## amorphous HfO2 with 6.7 OH per nm², reaction O-H* + Hf(NMe2)4 → O-Hf(NMe2)3* + HNMe2 (Hf(NMe2)4 = tetrakis(dimethylamido)hafnium) at a full inhibitor layer of butylamine (bound by BuNH2 + OH* → C4H10N* + H2O; 4.2 per nm²), 1.19 nm² cell, gas at 10 Pa
transition-state theory on HSE06-D3(BJ)//r²SCAN+rVV10 results
remark: not checked against measurements; a surface atom is drawn up, over an unknown barrier; an unconfirmed saddle; one patch of a glass that a learned potential made; with estimated vibrations
Arrhenius activation energy of the reaction from the adsorbed state at 250 °C: 2.63 eV
log10 of the surface reaction rate constant relative to the adsorbed state, k in s⁻¹, T = 250 °C: -15.4
log10 of the back-reaction rate constant in s⁻¹ at 250 °C: 10.3
log10 of the reactive sticking coefficient at 250 °C: -28.1